Computed values

r2SCAN meta-GGA predicts that the V-Co compound VCo5 in No. 65 has a net spin moment of 1.07 μ_B/atom.
r2SCAN+rVV10 gives LiBrO4·3H2O in No. 186 a net spin moment of 0.00 μ_B/atom.
r2SCAN meta-GGA gives NiAs-type TiSb (remark: the magnetic order is undecided) a net spin moment of 0.00 μ_B/atom.
r2SCAN+rVV10 predicts that C3H6ON2 in No. 88 has a net spin moment of 0.00 μ_B/atom.